Computed values

crystal  case  functional  remark  electron energy at the peak of the ionization cross section [eV]
gaseous SnS2  name: tin disulfide  binary-encounter-Bethe (BEB) theory on G0W0 levels//ωB97X-D3(BJ)  not checked against measurements  54